Computed values

binary-encounter-Bethe (BEB) theory on G0W0 levels//ωB97X-D3(BJ) predicts that gaseous PMe (name: methylphosphorus) (remark: not checked against measurements) has a total ionisation cross section σ_ion for 10 eV electrons of 0.188 Å², a total ionisation cross section σ_ion for 12 eV electrons of 0.723 Å², a total ionisation cross section σ_ion for 15 eV electrons of 1.66 Å², a total ionisation cross section σ_ion for 20 eV electrons of 3.41 Å², a total ionisation cross section σ_ion for 30 eV electrons of 5.66 Å² and a total ionisation cross section σ_ion for 50 eV electrons of 7.12 Å².